Computed values

[the RPA on formation and cohesion (on PBEsol's orbitals)] SrRh6As4 (P-6m2, hexagonal): cohesive energy by the RPA = 4.78 eV per atom